Simulation summary

With LAK ΔSCF on r2SCAN geometries, we obtain for an O atom (of a hydroxyl; neighbours Ga at 1.98 Å (which has 5 O), In at 2.14 Å (6 O); H at 0.988 Å; 0.99 Å from the defect) at interstitial H (charge -1; as a hydroxyl; nearest metals Ga at 2.5 Å, In at 2.6 Å, Zn at 2.8 Å, Zn at 2.9 Å and In at 3.1 Å) in amorphous InGaZnO4 (remark: a learned potential made the glass; it may ionize in a larger cell; metals trap two of the electrons, and in HSE06 such forms are almost never as stable as charge +1; without the cell's charged background, about 0.2 eV higher per unit of positive charge) a core-level O 1s binding-energy shift (relative to its element's mean in the defect-free film) of 0.89 eV.
Calculations on an O atom (in C9H17HfN2O3; bonded to 2 O) of the adsorbed product of the step O-Hf(C5H5)(NMe2)2* + O3 → O-Hf(C5H5)(NMe2)(NMeCH2-OOOH)* (earlier: HfCp(NMe2)3 binds at O-H and loses NMe2 as HNMe2) on α-cristobalite SiO2(101) with 4.9 single silanols per nm² (coverage 0.61 per nm²) with HSE06 ΔSCF on r2SCAN+rVV10 geometries (remark: not checked against measurements; the product may have lower forms; less sure, as electrons probably drifted into a level that the hole pulls down) yield a core-level O 1s binding-energy shift (relative to O bonded to 2 O in gaseous O3) of -6.66 eV.
Calculations on an O atom (neighbours Ga at 1.84 Å (which has 4 O), Ga at 1.84 Å (4 O), Zn at 1.99 Å (4 O)) in non-crystalline In–Ga–Zn oxide with [In]:[Ga]:[Zn] = 4:2:3 (pristine structure from quench run 3) with HSE06 ΔSCF on r2SCAN geometries (remark: not checked against measurements; a learned potential made the glass) yield a core-level O 1s binding-energy shift (relative to its element's mean in the defect-free film) of 0.63 eV.
Calculations on an added O atom (bonded to 1 Ti at 1.70 Å and 1 Si at 1.81 Å with an angle of 160°; 2.0 Å into the amorphous SiO2 from the electrode's outer plane) at interstitial O (2.0 Å into the amorphous SiO2 from the electrode's outer plane) in a stack of a-HfO2/a-SiO2 MIM structure (TiN(001) electrodes, added O dose of 1.7 × 10¹⁴ atoms/cm²) with LAK ΔSCF on r2SCAN geometries (remark: atoms' shifts narrowly missed their lab check; one small model of the interface; the shift's zero is unsure by a few tenths of an eV; includes this model's interface dipole) yield a core-level O 1s binding-energy shift (relative to the mean line 3 to 5.5 Å from the metal in the amorphous HfO2 without the defect) of -1.80 eV.
Calculations on an O atom (bonded to 2 Si at 1.58 to 1.82 Å with an angle of 89°; 2.4 Å from the defect's centre; 2.3 Å into the amorphous SiO2 from the interface) at interstitial O (charge -2; 4.1 Å into the amorphous SiO2 from the interface) in a stack of orthorhombic HfO2(100) on amorphous SiO2 with HSE06 ΔSCF (remark: atoms' shifts narrowly missed their lab check; one small model of the interface; atoms move off their sites; not converged with the cell's size) yield a core-level O 1s binding-energy shift (relative to the same atom without the defect) of -3.14 eV.
Calculations on the point defect Vac_Hf in ordered Hf0.5Zr0.5O2 (Pc) (polar orthorhombic phase, Hf and Zr in alternate (001) planes, charge -2, atom: O with 1 O at 1.48 Å and 1 Zr at 2.13 Å, 1.7 Å from the defect) with r2SCAN ΔSCF (remark: such values missed their lab check) yield a core-level O 1s binding-energy shift (relative to the same site in the perfect crystal) of 1.12 eV, a core-level O 1s binding-energy shift (relative to the mean over O's sites in the perfect crystal) of 0.90 eV, an initial-state part of the O 1s shift (relative to the same site in the perfect crystal) of 1.01 eV and a final-state (screening) part of the O 1s shift (relative to the same site in the perfect crystal) of 0.11 eV.
Calculations on an O atom (bonded to C, and to Ti of the surface; O-C 1.22 Å, O-surface Ti 2.14 Å; one of 2 alike) of intact adsorbed tricarbonyl(2,3-dimethylbutadiene)ruthenium on pristine TiN (100) facet (surface coverage 0.86 nm⁻²) with RPBE ΔSCF on r2SCAN+rVV10 geometries (remark: not checked against measurements) yield a core-level O 1s binding-energy shift (relative to O bonded to C in gaseous Ru(dmbd)(CO)3, after adding the adsorbate-free surface's work function) of -4.12 eV.
Calculations on the point defect O_i in rutile stannic oxide (charge 0, atom: O with 3 Sn at 2.05 to 2.10 Å and 1 O at 2.56 Å, 2.6 Å from the defect) with PBEsol ΔSCF on r2SCAN geometries (remark: such values missed their lab check) yield a core-level O 1s binding-energy shift (relative to the perfect crystal) of -0.17 eV.
With HSE06 ΔSCF on r2SCAN+rVV10 geometries, we obtain for an O atom (bonded to H and C) of intact adsorbed hexafluoroacetylacetone (enol) on bare (100)-oriented silicon surface with asymmetric dimers in a primitive (2×2) pattern (surface coverage 0.85 nm⁻²) (remark: not checked against measurements) a core-level O 1s binding-energy shift (relative to O bonded to H and C in gaseous Hhfac) of -2.50 eV.
With r2SCAN ΔSCF, we obtain for an O atom (neighbours Ga at 1.83 Å (which has 4 O), Ga at 1.85 Å (4 O), Zn at 1.99 Å (5 O); 2.86 Å from the defect) at an O vacancy holding one H (charge +1; as H on metal; the missing O was bonded to 1 In, 2 Ga and 1 Zn; nearest metals Zn at 1.9 Å, In at 2.0 Å, Ga at 2.4 Å, Ga at 2.9 Å and Ga at 3.2 Å) in non-crystalline In–Ga–Zn oxide with [In]:[Ga]:[Zn] = 1:2:1 (remark: not checked against measurements; a learned potential made the glass; includes a lasting rearrangement of the glass; without the cell's charged background, about 0.2 eV higher per unit of positive charge) a core-level O 1s binding-energy shift (relative to its element's mean in the defect-free film) of 0.55 eV.
Calculations on an O atom (bonded to H, and to Si of the surface) of intact adsorbed OH on clean NiSi(010) (Pnma setting, b the shortest axis) (surface coverage 0.89 nm⁻²) with RPBE ΔSCF on r2SCAN+rVV10 geometries (remark: not checked against measurements; the thin slab distorts; the surface is metastable, as it has a lower form) yield a core-level O 1s binding-energy shift (relative to O bonded to 2 H in gaseous H2O, after adding the adsorbate-free surface's work function) of -3.91 eV.
With HSE06 ΔSCF on r2SCAN geometries, we obtain for Si on La's site in hexagonal La2O3 (P-3m1) (charge -1, atom: O with 1 Si at 1.73 Å and 3 La at 2.51 to 2.75 Å, 1.7 Å from the defect) (remark: such values missed their lab check) a core-level O 1s binding-energy shift (relative to the same site in the perfect crystal) of 0.58 eV and a core-level O 1s binding-energy shift (relative to the mean over O's sites in the perfect crystal) of 0.71 eV.
With LAK ΔSCF on r2SCAN geometries, we obtain for an O atom (neighbours Ga at 1.88 Å (which has 5 O), Ga at 1.91 Å (5 O), Ga at 1.99 Å (5 O)) in a-Ga2O3 (pristine structure from quench run 1) (remark: not checked against measurements; a learned potential made the glass) a core-level O 1s binding-energy shift (relative to its element's mean in the defect-free film) of -0.91 eV.
With LAK ΔSCF on r2SCAN geometries, we obtain for an O atom (neighbours Ga at 1.89 Å (which has 5 O), Ga at 2.07 Å (5 O), In at 2.09 Å (5 O), In at 2.22 Å (6 O); 3.97 Å from the defect) at an O vacancy (charge +2; the missing O was bonded to 2 In and 1 Ga; nearest metals Ga at 2.1 Å, In at 2.4 Å, In at 2.7 Å, Ga at 3.0 Å and Ga at 3.4 Å) in amorphous InGaO_x (In/Ga = 1/2) (remark: not checked against measurements; a learned potential made the glass; without the cell's charged background, about 0.2 eV higher per unit of positive charge) a core-level O 1s binding-energy shift (relative to its element's mean in the defect-free film) of 0.29 eV.
With r2SCAN ΔSCF on HSE06 geometries, we obtain for an O atom (bonded to 1 H at 1.00 Å, 1 Ga at 1.87 Å and 1 Zn at 1.97 Å; bonded to the added H; 2.5 Å into the amorphous In3GaZn2O8 from the interface) at an O vacancy with added 2 H (charge +4; 0.3 Å into the amorphous In3GaZn2O8 from the interface) in a stack of a-Al2O3-coated a-In3GaZn2O8 (remark: atoms' shifts narrowly missed their lab check; one small model of the interface; includes a wider rearrangement of the stack; the passivant doesn't stay bonded at the defect; a lower structure may be missing) a core-level O 1s binding-energy shift (relative to the mean line inside the amorphous In3GaZn2O8 without the defect) of 2.09 eV.
Calculations on an O atom (bonded to 1 H at 1.00 Å and 3 Al at 1.91 to 2.09 Å; bonded to the added H; 3.5 Å into the amorphous Al2O3 from the electrode's outer plane) at interstitial H (2.5 Å into the amorphous Al2O3 from the electrode's outer plane) in a stack of amorphous Al2O3 between TiN(001) electrodes with 5.2 more O per nm² with LAK ΔSCF on r2SCAN geometries (remark: atoms' shifts narrowly missed their lab check; one small model of the interface; the stack has a lower, rebuilt form) yield a core-level O 1s binding-energy shift (relative to the same atom without the defect) of 2.37 eV.